With PBEsol on HSE06 geometries, we obtain for carbon incorporated on the nitrogen sublattice paired with magnesium incorporated on the aluminum sublattice in w-aluminum nitride (charge 0, spin 1, about Cs symmetry, nucleus: N with 3 Al at 1.84 to 1.87 Å and 1 Mg at 1.99 Å, 3.33 Å from the atom with the most spin, mean of 2 alike) (remark: the ground state is unsure) a ¹⁴N Fermi contact hyperfine constant of 1.34 MHz, a ¹⁴N dipolar HFCC A$_{dip}$ (A∥ = A$_{iso}$ + 2A_dip) of 1.50 MHz, a C$_Q$(¹⁴N) of -0.32 MHz and an atomic spin population (Voronoi partitioning) of 0.059 electrons.
Calculations on the Sn_Si defect 2.6 Å beneath the Si/Ti-terminated (0001) surface of Ti$_5$Si$_3$ with RPBE on rescaled rev-vdW-DF2 geometries (remark: the same calculation in rev-vdW-DF2 missed its lab check on pure metals) yield an E$_f$(Sn_Si) with μ_Sn from solid α-Sn and μ_Si from solid Si of 1.56 eV and an E$_{seg}$ (vs. equivalent site 5.1 Å deep, negative when this site is preferred) of -0.03 eV.